Compound  Space group  System  Functional  Result
Au2Cu2In3Sn  Pmm2  -  DFT-PBEsol  enthalpy of formation -0.10 eV/atom
AlB5N3P3  Amm2  -  GFN1-xTB (tight binding)  average volume per atom 13.4 Å³/atom
Hf6N6S2Te  P-31m  -  DFT-PBEsol  lowest zone-centre optic mode frequency (negative when imaginary) 49.88 cm^-1
C4CuN6  P42/mnm  constrained to the MnC4N6 lattice  PET-OMat-S+D3(BJ) (machine-learned potential)  bulk elastic modulus 15 GPa
Fe2MnPdNi4  P4/mmm  -  DFT-PBEsol  lowest zone-centre optic mode frequency (negative when imaginary) 144.6 cm^-1
Cd2CoNPt  P4/mmm  -  PET-OMat-S (machine-learned potential)  stiffness matrix element C11 144.3 GPa; stiffness matrix element C12 67.63 GPa; stiffness matrix element C13 90.75 GPa; stiffness matrix element C33 367.0 GPa; stiffness matrix element C44 25.90 GPa
CoNi  P4/nmm  -  DFT (LDA)  average volume per atom 10.0 Å³/atom
Li5NaO6  R32  -  DFT-PBEsol  average volume per atom 9.2 Å³/atom
Pt4CoAl5  P4/mmm  on the lattice of Rh4CoAl5  DFT-PBEsol  bulk elastic modulus 274 GPa
GaMoRh6  P4/mmm  -  DFT (r2SCAN)  average volume per atom 13.9 Å³/atom
Na3O4P  I-42m  constrained to the Ag3PO4 lattice  AM05  CBM effective mass 0.50 mₑ
HfNi2Si2  I4/mmm  +1.5% [100] uniaxial strain  DFT (r2SCAN)  near-Fermi-level density of states (DOS, window half-width ≈ 0.2 eV) 0.472 states/eV per atom; strain energy per atom 1.591 meV atom⁻¹; uniaxial normal stress (compression negative) 2.812 GPa